| Formula | Space group | Case | Theory | Calculated band gap [eV] |
|---|---|---|---|---|
| Rb4H4TeS3 | P1 | on the lattice of K4H4TeS3 | DFT-r2SCAN | 1.4 |